Computed values

tetragonal ordered CdS0.5Se0.5 (#123), (110)-oriented surface, 11.1 Å slab by PET-OMAD-S (machine-learned potential) -> γ_surf 0.3 J/m2